Simulation summary

amorphous mixed oxide of indium, gallium and zinc in the atomic proportions 3:1:2, In atom (bonded to 6 O; 3.31 Å from the defect) at interstitial H (charge -1; as H on metal; nearest metals Zn at 1.6 Å, In at 2.1 Å, Zn at 2.6 Å, Zn at 2.7 Å and Zn at 3.1 Å) / DFT (r2SCAN) (remark: not checked against measurements; a learned potential made the glass; usually not the lowest form at this charge; without the cell's charged background, about 0.2 eV higher per unit of positive charge; with the core hole its sign may differ) / In 1s binding energy shift in the initial-state approximation, relative to the In mean in the pristine film: 0.20 eV / ΔEB(In 1s, initial state) with respect to the same site in the defect-free cell: -0.13 eV
indium gallium oxide (amorphous, 3 In per 1 Ga), In atom (with a share of the trapped electrons; neighbours O at 2.15, 2.18, 2.19 and 2.20 Å; nearest metal In at 2.97 Å; 2.79 Å from the defect) at interstitial H (charge -1; as a hydroxyl; nearest metals In at 2.5 Å, In at 2.7 Å, In at 2.7 Å, In at 2.7 Å and In at 2.8 Å) / DFT (r2SCAN) (remark: not checked against measurements; a learned potential made the glass; it may ionize in a larger cell; metals trap two of the electrons, and in HSE06 such forms are almost never as stable as charge +1; without the cell's charged background, about 0.2 eV higher per unit of positive charge; with the core hole its sign may differ) / In 1s binding energy shift in the initial-state approximation, relative to the In mean in the pristine film: 0.10 eV / ΔEB(In 1s, initial state) with respect to the same site in the defect-free cell: -0.14 eV
indium gallium oxide (amorphous, 2 In per 1 Ga), In atom (bonded to 6 O; 3.59 Å from the defect) at an O vacancy (charge +2; the missing O was bonded to 2 In and 2 Ga; nearest metals Ga at 2.2 Å, In at 2.6 Å, In at 2.7 Å, Ga at 2.7 Å and Ga at 3.4 Å) / DFT (r2SCAN) (remark: not checked against measurements; a learned potential made the glass; without the cell's charged background, about 0.2 eV higher per unit of positive charge; with the core hole its sign may differ) / In 1s binding energy shift in the initial-state approximation, relative to the In mean in the pristine film: 0.28 eV / ΔEB(In 1s, initial state) with respect to the same site in the defect-free cell: 0.14 eV
a-InGaZnO4 (low density, 4.75 g/cc), In atom (bonded to 5 O; 3.90 Å from the defect) at interstitial H (charge -1; as H on metal; nearest metals Ga at 1.7 Å, In at 2.0 Å, In at 2.4 Å, In at 3.2 Å and Ga at 3.4 Å) / DFT (r2SCAN) (remark: not checked against measurements; a learned potential made the glass; usually not the lowest form at this charge; without the cell's charged background, about 0.2 eV higher per unit of positive charge; with the core hole its sign may differ) / In 1s binding energy shift in the initial-state approximation, relative to the In mean in the pristine film: 0.01 eV / ΔEB(In 1s, initial state) with respect to the same site in the defect-free cell: -0.27 eV
amorphous mixed oxide of indium, gallium and zinc in the atomic proportions 5:1:3, In atom (neighbours O at 2.15, 2.25, 2.31, 2.38 and 2.43 Å; H at 1.85 Å; nearest metal Zn at 2.90 Å; 1.74 Å from the defect) at an O vacancy holding one H (charge -1; as H on metal; the missing O was bonded to 3 In and 1 Zn; nearest metals In at 1.7 Å, Zn at 2.1 Å, In at 2.5 Å, In at 2.6 Å and In at 3.4 Å) / DFT (r2SCAN) (remark: not checked against measurements; a learned potential made the glass; it may ionize in a larger cell; metals trap two of the electrons, and in HSE06 such forms are almost never as stable as charge +1; without the cell's charged background, about 0.2 eV higher per unit of positive charge; with the core hole its sign may differ) / In 1s binding energy shift in the initial-state approximation, relative to the In mean in the pristine film: 0.39 eV / ΔEB(In 1s, initial state) with respect to the same site in the defect-free cell: 0.05 eV
amorphous In-Ga-Zn oxide (In:Ga:Zn = 2:1:2), In atom (bonded to 5 O; 2.87 Å from the defect) at interstitial H (charge +1; as a hydroxyl; nearest metals In at 2.6 Å, Zn at 2.7 Å, In at 2.7 Å, In at 2.7 Å and In at 2.8 Å) / DFT (r2SCAN) (remark: not checked against measurements; a learned potential made the glass; without the cell's charged background, about 0.2 eV higher per unit of positive charge; with the core hole its sign may differ) / In 1s binding energy shift in the initial-state approximation, relative to the In mean in the pristine film: 0.64 eV / ΔEB(In 1s, initial state) with respect to the same site in the defect-free cell: 0.13 eV
indium zinc oxide (amorphous, 5 In per 1 Zn), In atom (bonded to 5 O; to 6 O without the defect; 2.61 Å from the defect) at an O vacancy holding two H (charge +2; as one H on metal and a hydroxyl; the missing O was bonded to 4 In and 1 Zn; nearest metals Zn at 2.0 Å, In at 2.3 Å, In at 2.6 Å, In at 2.7 Å and In at 2.8 Å) / DFT (r2SCAN) (remark: not checked against measurements; a learned potential made the glass; without the cell's charged background, about 0.2 eV higher per unit of positive charge; with the core hole its sign may differ) / In 1s binding energy shift in the initial-state approximation, relative to the In mean in the pristine film: 0.21 eV / ΔEB(In 1s, initial state) with respect to the same site in the defect-free cell: 0.38 eV
amorphous mixed oxide of indium, gallium and zinc in the atomic proportions 3:2:1, In atom (bonded to 6 O; 2.06 Å from the defect) at an O vacancy (charge +2; the missing O was bonded to 3 In and 1 Ga; nearest metals In at 2.1 Å, In at 2.5 Å, In at 2.5 Å, Ga at 2.8 Å and Ga at 3.7 Å) / DFT (r2SCAN) (remark: not checked against measurements; a learned potential made the glass; without the cell's charged background, about 0.2 eV higher per unit of positive charge; with the core hole its sign may differ) / In 1s binding energy shift in the initial-state approximation, relative to the In mean in the pristine film: 0.06 eV / ΔEB(In 1s, initial state) with respect to the same site in the defect-free cell: 0.16 eV